Calculated properties

[DFT-r2SCAN] Ti₂NbC (No. 166): volume = 14.4 Å³/atom
[DFT-r2SCAN] Mg₆Pd₂Ag (No. 164): colour CIELAB (L*) = 84, colour CIELAB (a*) = -5, colour CIELAB (b*) = -4, colour CIELAB (C*) = 7
[DFT-r2SCAN] Y6GeP2S3 (C2/m): nearest neighbours (Y–P) = 2.78 Å, nearest neighbours (Y–Ge) = 2.81 Å, nearest neighbours (Y–S) = 2.83 Å
[DFT-r2SCAN] YbSi₃ (No. 139): states at the Fermi level = 0.56 per eV per atom
[r²SCAN shifted to the HSE06 gap] UO3 (P212121): onset of direct absorption at 1 per μm = 3.85 eV, calculated onset above band gap = 0.07 eV, onset of direct absorption at 10 per μm = 4.00 eV, direct absorption at 589 nm = 0.00 per μm, efficiency of an ideal solar cell 0.5 μm thick by direct absorption = 0.2 %
[DFT-r2SCAN] La4Co3Al16 (P4/mmm): interband ε2 (0.5 eV) = 34, interband ε2 (0.75 eV) = 36, interband ε2 (1 eV) = 39, interband ε2 (1.25 eV) = 33, interband ε2 (1.5 eV) = 27, interband ε2 (2 eV) = 26
[DFT-r2SCAN] SrCa₂V₂O₈ (No. 166): calculated band gap = 3.90 eV
[r²SCAN+rVV10] CsRb(SH)₂ (No. 6): calculated band gap = 3.56 eV
[DFT-HSE06] Mn₃Sb(PO₄)₄ (No. 8): calculated band gap = 0.60 eV
[r²SCAN+U] MnV(PO4)2 (P1): elastic constant (C24) = -5.7 GPa, elastic constant (C25) = 9.9 GPa, elastic constant (C26) = -2.9 GPa, elastic constant (C34) = -1.6 GPa, elastic constant (C35) = 16.1 GPa, elastic constant (C36) = -1.3 GPa
[r²SCAN+rVV10] K₆O₃Cl (No. 11): electrons per atom (filled shells, K 3p) = 6.0, band centre from the Fermi level (filled shells, K 3p) = -13.14 eV, electrons per atom (filled shells, O 2p) = 5.2, band centre from the Fermi level (filled shells, O 2p) = -0.70 eV, electrons per atom (filled shells, Cl 3p) = 5.7, band centre from the Fermi level (filled shells, Cl 3p) = -3.46 eV
[DFT-r2SCAN] BaAlGeF (P4/nmm): shear modulus = 31.0 GPa, Young's modulus = 77.9 GPa, Poisson ratio = 0.26, density = 4.81 g/cm³, hydrostatic bulk modulus = 53.1 GPa, universal anisotropy index = 0.17